With r²SCAN, we obtain for a Ni$_{\mathrm{La}}$ center in hexagonal lanthanum(III) oxide (P$\bar{3}$m1, no. 164) (net spin moment: 6 μB for charge +3, 5 μB for charge +2) (remark: the same atoms are lower as another defect; the spin is unsure; one charge would lose its carrier to a band; from an extrapolated curve; such values missed their lab check) an E(q = +3, R$_{eq}$ of q = +2) − E(q = +3, R$_{eq}$ of q = +3) of 0.55 eV and a dimensionless Huang–Rhys coupling constant S for the defect relaxing in charge state +3 from its charge +2 geometry of 27.
With r²SCAN, we obtain for a vacancy of O in wurtzite BeO (P63mc) (net spin 0 μB at charge 0 and 1 μB at charge -1) (remark: one charge is never the lowest (negative U); such values missed their lab check) an E(q = 0, R$_{eq}$ of q = -1) − E(q = 0, R$_{eq}$ of q = 0) of 1.63 eV, a dimensionless Huang–Rhys coupling constant S for the defect relaxing in charge state 0 from its charge -1 geometry of 19, an effective phonon energy at charge 0, 0/-1 configuration coordinate of 77 meV, an effective phonon energy at charge -1, 0/-1 configuration coordinate of 75 meV and a 0 K emission peak width (FWHM) for capture of a VBM hole by the -1 charge state of 0.90 eV.
Calculations on Lu on Hf's site next to Lu on Hf's site in monoclinic HfO2 (P21/c) (net spin 0 μB at charge 0 and 1 μB at charge -1, in a metastable form at charge -1) with HISS (remark: one charge is never the lowest (negative U); such values missed their lab check) yield an E(q = -1, R$_{eq}$ of q = 0) − E(q = -1, R$_{eq}$ of q = -1) of 4.65 eV.
Calculations on In on Al's site in alpha-Al2O3 (R-3c) (net spin 0 μB at charge 0 and 1 μB at charge -1) with DD-r2SCAN (remark: one charge is never the lowest (negative U); from an extrapolated curve; such values missed their lab check) yield an E(q = -1, R$_{eq}$ of q = 0) − E(q = -1, R$_{eq}$ of q = -1) of 1.63 eV and a dimensionless Huang–Rhys coupling constant S for the defect relaxing in charge state -1 from its charge 0 geometry of 34.
Calculations on the v$_{\mathrm{Ge}}$-O$_{\mathrm{i}}$ complex in zinc-blende GeSi (F$\bar{4}$3m, no. 216) (ordered compound, not a random alloy, M$_{tot}$(q = 0) = 0 μB, M$_{tot}$(q = -1) = 1 μB, q = -1 in a local, not global, energy minimum) with DD-r2SCAN (remark: such values missed their lab check) yield an E(q = 0, R$_{eq}$ of q = -1) − E(q = 0, R$_{eq}$ of q = 0) of 0.13 eV, a dimensionless Huang–Rhys coupling constant S for the defect relaxing in charge state 0 from its charge -1 geometry of 11, an effective phonon energy at charge 0, 0/-1 configuration coordinate of 12 meV, an E(q = -1, R$_{eq}$ of q = 0) − E(q = -1, R$_{eq}$ of q = -1) of 0.15 eV, a dimensionless Huang–Rhys coupling constant S for the defect relaxing in charge state -1 from its charge 0 geometry of 11 and an effective phonon energy at charge -1, 0/-1 configuration coordinate of 13 meV.
With HISS, we obtain for a Se$_{\mathrm{O}}$ center in baddeleyite (zirconium oxide) (O site, CN = 3 (Zr), d$_{avg}$ = 2.09 Å, M = 0 μB (q = 0), 1 μB (q = -1)) (remark: such values missed their lab check) an E(q = 0, R$_{eq}$ of q = -1) − E(q = 0, R$_{eq}$ of q = 0) of 0.93 eV, a dimensionless Huang–Rhys coupling constant S for the defect relaxing in charge state 0 from its charge -1 geometry of 19, an effective phonon energy at charge 0, 0/-1 configuration coordinate of 41 meV and an effective phonon energy at charge -1, 0/-1 configuration coordinate of 37 meV.
Calculations on an O$_{\mathrm{i}}$ center in magnesia (Fm$\bar{3}$m, no. 225) (net spin moment: 0 μB for charge 0, 1 μB for charge -1) with r²SCAN (remark: one charge is never the lowest (negative U); such values missed their lab check) yield an E(q = 0, R$_{eq}$ of q = -1) − E(q = 0, R$_{eq}$ of q = 0) of 2.69 eV, a dimensionless Huang–Rhys coupling constant S for the defect relaxing in charge state 0 from its charge -1 geometry of 26, an effective phonon energy at charge 0, 0/-1 configuration coordinate of 104 meV, an effective phonon energy at charge -1, 0/-1 configuration coordinate of 73 meV and a 0 K emission peak width (FWHM) for capture of a VBM hole by the -1 charge state of 0.80 eV.
Calculations on the Se$_{\mathrm{As}}$-v$_{\mathrm{As}}$ complex in zinc-blende gallium(III) arsenide (F$\bar{4}$3m, no. 216) (net spin moment: 1 μB for charge +1, 0 μB for charge 0) with DD-r2SCAN (remark: one charge is never the lowest (negative U); such values missed their lab check) yield an E(q = 0, R$_{eq}$ of q = +1) − E(q = 0, R$_{eq}$ of q = 0) of 0.36 eV.
Calculations on a Pt$_{\mathrm{Zn}}$ center in B4 zinc(II) oxide (net spin moment: 1 μB for charge +1, 0 μB for charge 0) with DD-r2SCAN (remark: the spin is unsure; such values missed their lab check) yield an E(q = +1, R$_{eq}$ of q = 0) − E(q = +1, R$_{eq}$ of q = +1) of 1.11 eV, a dimensionless Huang–Rhys coupling constant S for the defect relaxing in charge state +1 from its charge 0 geometry of 31, an effective phonon energy at charge +1, +1/0 configuration coordinate of 32 meV, an E(q = 0, R$_{eq}$ of q = +1) − E(q = 0, R$_{eq}$ of q = 0) of 1.10 eV, a dimensionless Huang–Rhys coupling constant S for the defect relaxing in charge state 0 from its charge +1 geometry of 43 and an effective phonon energy at charge 0, +1/0 configuration coordinate of 22 meV.
Calculations on an Os$_{\mathrm{Sn}}$ center in rutile stannic oxide (P4$_2$/mnm, no. 136) (total magnetic moment 2 μB for q = +2 and 3 μB for q = +1, metastable configuration at q = +2) with HSE (remark: such values missed their lab check) yield an E(q = +2, R$_{eq}$ of q = +1) − E(q = +2, R$_{eq}$ of q = +2) of 0.80 eV, a dimensionless Huang–Rhys coupling constant S for the defect relaxing in charge state +2 from its charge +1 geometry of 16, an effective phonon energy at charge +2, +2/+1 configuration coordinate of 43 meV, an E(q = +1, R$_{eq}$ of q = +2) − E(q = +1, R$_{eq}$ of q = +1) of 0.88 eV, a dimensionless Huang–Rhys coupling constant S for the defect relaxing in charge state +1 from its charge +2 geometry of 17 and an effective phonon energy at charge +1, +2/+1 configuration coordinate of 44 meV.
With DD-r2SCAN, we obtain for a Na$_{\mathrm{C}}$ center in carbon (Fd$\bar{3}$m, no. 227) (net spin moment: 1 μB for charge -2, 0 μB for charge -3) (remark: an unsure charge correction; such values missed their lab check) an E(q = -2, R$_{eq}$ of q = -3) − E(q = -2, R$_{eq}$ of q = -2) of 0.14 eV, a dimensionless Huang–Rhys coupling constant S for the defect relaxing in charge state -2 from its charge -3 geometry of 3.3, an effective phonon energy at charge -2, -2/-3 configuration coordinate of 43 meV, an E(q = -3, R$_{eq}$ of q = -2) − E(q = -3, R$_{eq}$ of q = -3) of 0.14 eV, a dimensionless Huang–Rhys coupling constant S for the defect relaxing in charge state -3 from its charge -2 geometry of 3.4 and an effective phonon energy at charge -3, -2/-3 configuration coordinate of 40 meV.
Calculations on Si on Y's site in cubic Y2O3 (Ia-3) (on the Y site with 6 O neighbours at a mean 2.28 Å, net spin 1 μB at charge 0 and 0 μB at charge -1, in a metastable form at charge 0) with DD-r2SCAN (remark: it has rearranged away from the named sites; one charge is never the lowest (negative U); such values missed their lab check) yield an E(q = 0, R$_{eq}$ of q = -1) − E(q = 0, R$_{eq}$ of q = 0) of 1.52 eV, a dimensionless Huang–Rhys coupling constant S for the defect relaxing in charge state 0 from its charge -1 geometry of 34, an effective phonon energy at charge 0, 0/-1 configuration coordinate of 41 meV, an E(q = -1, R$_{eq}$ of q = 0) − E(q = -1, R$_{eq}$ of q = -1) of 1.52 eV, a dimensionless Huang–Rhys coupling constant S for the defect relaxing in charge state -1 from its charge 0 geometry of 32 and an effective phonon energy at charge -1, 0/-1 configuration coordinate of 44 meV.
Calculations on Ca on Ga's site next to Mn on Ga's site in wurtzite GaN (P63mc) (net spin 2 μB at charge +1 and 3 μB at charge 0) with DD-r2SCAN (remark: such values missed their lab check) yield an E(q = +1, R$_{eq}$ of q = 0) − E(q = +1, R$_{eq}$ of q = +1) of 0.63 eV, a dimensionless Huang–Rhys coupling constant S for the defect relaxing in charge state +1 from its charge 0 geometry of 12, an effective phonon energy at charge +1, +1/0 configuration coordinate of 49 meV, an E(q = 0, R$_{eq}$ of q = +1) − E(q = 0, R$_{eq}$ of q = 0) of 0.76 eV, a dimensionless Huang–Rhys coupling constant S for the defect relaxing in charge state 0 from its charge +1 geometry of 14 and an effective phonon energy at charge 0, +1/0 configuration coordinate of 50 meV.
Calculations on Sn on P's site in zinc-blende GaP (F-43m) (net spin 1 μB at charge 0 and 0 μB at charge -1) with r²SCAN (remark: such values missed their lab check) yield an E(q = 0, R$_{eq}$ of q = -1) − E(q = 0, R$_{eq}$ of q = 0) of 0.14 eV, a dimensionless Huang–Rhys coupling constant S for the defect relaxing in charge state 0 from its charge -1 geometry of 6.7, an effective phonon energy at charge 0, 0/-1 configuration coordinate of 19 meV, an E(q = -1, R$_{eq}$ of q = 0) − E(q = -1, R$_{eq}$ of q = -1) of 0.19 eV, a dimensionless Huang–Rhys coupling constant S for the defect relaxing in charge state -1 from its charge 0 geometry of 7.8 and an effective phonon energy at charge -1, 0/-1 configuration coordinate of 23 meV.
Calculations on N on C's site next to a vacancy of Si in 4H-SiC (P63mc) (on the hexagonal site of C and the quasi-cubic site of Si, net spin 1 μB at charge 0 and 2 μB at charge -1) with DD-r2SCAN (remark: may be a broken-symmetry spin state; such values missed their lab check) yield an E(q = 0, R$_{eq}$ of q = -1) − E(q = 0, R$_{eq}$ of q = 0) of 0.30 eV, a dimensionless Huang–Rhys coupling constant S for the defect relaxing in charge state 0 from its charge -1 geometry of 4.3, an effective phonon energy at charge 0, 0/-1 configuration coordinate of 59 meV, an E(q = -1, R$_{eq}$ of q = 0) − E(q = -1, R$_{eq}$ of q = -1) of 0.28 eV, a dimensionless Huang–Rhys coupling constant S for the defect relaxing in charge state -1 from its charge 0 geometry of 4.1 and an effective phonon energy at charge -1, 0/-1 configuration coordinate of 56 meV.
Calculations on a Rh$_{\mathrm{Ti}}$ center in rutile titania (P4$_2$/mnm, no. 136) (net spin moment: 1 μB for charge 0, 0 μB for charge -1) with DD-r2SCAN (remark: depends on the cell's size; such values missed their lab check) yield an E(q = 0, R$_{eq}$ of q = -1) − E(q = 0, R$_{eq}$ of q = 0) of 0.66 eV, a dimensionless Huang–Rhys coupling constant S for the defect relaxing in charge state 0 from its charge -1 geometry of 14, an effective phonon energy at charge 0, 0/-1 configuration coordinate of 37 meV, an E(q = -1, R$_{eq}$ of q = 0) − E(q = -1, R$_{eq}$ of q = -1) of 0.67 eV, a dimensionless Huang–Rhys coupling constant S for the defect relaxing in charge state -1 from its charge 0 geometry of 14 and an effective phonon energy at charge -1, 0/-1 configuration coordinate of 37 meV.
Calculations on the Sc$_{\mathrm{Hf}}$-H$_{\mathrm{i}}$ complex in hafnium zirconate (Pc, no. 7) (net spin moment: 0 μB for charge 0, 1 μB for charge -1) with r²SCAN (remark: one charge is never the lowest (negative U); one charge would lose its carrier to a band; such values missed their lab check) yield an E(q = 0, R$_{eq}$ of q = -1) − E(q = 0, R$_{eq}$ of q = 0) of 1.05 eV, a dimensionless Huang–Rhys coupling constant S for the defect relaxing in charge state 0 from its charge -1 geometry of 20, an effective phonon energy at charge 0, 0/-1 configuration coordinate of 46 meV and an effective phonon energy at charge -1, 0/-1 configuration coordinate of 37 meV.
With HSE, we obtain for the In$_{\mathrm{Si}}$-O$_{\mathrm{i}}$ complex in diamond cubic elemental silicon (net spin moment: 1 μB for charge 0, 0 μB for charge -1) (remark: the pair isn't bound at some charges; such values missed their lab check) an E(q = -1, R$_{eq}$ of q = 0) − E(q = -1, R$_{eq}$ of q = -1) of 0.36 eV.
Calculations on the v$_{\mathrm{In}}$-v$_{\mathrm{O}}$ complex in bixbyite indium sesquioxide (In site, CN = 6 (O), d$_{avg}$ = 2.19 Å, M = 2 μB (q = +3), 1 μB (q = +2)) with DD-r2SCAN (remark: the same atoms are lower as another defect; such values missed their lab check) yield an E(q = +3, R$_{eq}$ of q = +2) − E(q = +3, R$_{eq}$ of q = +3) of 1.06 eV, a dimensionless Huang–Rhys coupling constant S for the defect relaxing in charge state +3 from its charge +2 geometry of 33, an effective phonon energy at charge +3, +3/+2 configuration coordinate of 28 meV, an E(q = +2, R$_{eq}$ of q = +3) − E(q = +2, R$_{eq}$ of q = +2) of 1.16 eV, a dimensionless Huang–Rhys coupling constant S for the defect relaxing in charge state +2 from its charge +3 geometry of 33 and an effective phonon energy at charge +2, +3/+2 configuration coordinate of 31 meV.
With HISS, we obtain for a vacancy of Si next to interstitial H in α-quartz SiO2 (P3221) (net spin 2 μB at charge +1 and 1 μB at charge 0) (remark: such values missed their lab check) an E(q = +1, R$_{eq}$ of q = 0) − E(q = +1, R$_{eq}$ of q = +1) of 2.83 eV and an E(q = 0, R$_{eq}$ of q = +1) − E(q = 0, R$_{eq}$ of q = 0) of 4.38 eV.
Calculations on Ge on Si's site next to interstitial H in β-Si3N4 (P63/m) (net spin 1 μB at charge 0 and 0 μB at charge -1) with DD-r2SCAN (remark: it has rearranged away from the named sites; one charge is never the lowest (negative U); such values missed their lab check) yield an E(q = 0, R$_{eq}$ of q = -1) − E(q = 0, R$_{eq}$ of q = 0) of 1.09 eV, a dimensionless Huang–Rhys coupling constant S for the defect relaxing in charge state 0 from its charge -1 geometry of 27, an effective phonon energy at charge 0, 0/-1 configuration coordinate of 35 meV, an E(q = -1, R$_{eq}$ of q = 0) − E(q = -1, R$_{eq}$ of q = -1) of 1.22 eV, a dimensionless Huang–Rhys coupling constant S for the defect relaxing in charge state -1 from its charge 0 geometry of 30 and an effective phonon energy at charge -1, 0/-1 configuration coordinate of 35 meV.
With r²SCAN, we obtain for a Sb$_{\mathrm{Hf}}$ center in hafnium orthosilicate (I4$_1$/amd, no. 141) (net spin moment: 0 μB for charge -3, 1 μB for charge -4) (remark: one charge is never the lowest (negative U); from an extrapolated curve; such values missed their lab check) an E(q = -4, R$_{eq}$ of q = -3) − E(q = -4, R$_{eq}$ of q = -4) of 1.17 eV and a dimensionless Huang–Rhys coupling constant S for the defect relaxing in charge state -4 from its charge -3 geometry of 38.
Calculations on a C$_{\mathrm{Al}}$ center in 2H-aluminium nitride (total magnetic moment 0 μB for q = -1 and 1 μB for q = -2, metastable configuration at q = -1) with r²SCAN (remark: it has rearranged away from the named sites; one charge is never the lowest (negative U); from an extrapolated curve; such values missed their lab check) yield an E(q = -2, R$_{eq}$ of q = -1) − E(q = -2, R$_{eq}$ of q = -2) of 2.32 eV.
Calculations on a Pd$_{\mathrm{i}}$ center in Al$_2$AsSb (P$\bar{4}$m2, no. 115) (ordered phase of the alloy) with r2SCAN+rVV10 with HSE06 band edges (remark: a lower state may be missing; unreliable, as a larger cell changes the relaxation energy greatly) yield a lattice relaxation energy for electron capture by the +1 charge state of 0.24 eV and a ⟨ħω⟩ (e⁻ capture, initial q = +1) of 21 meV.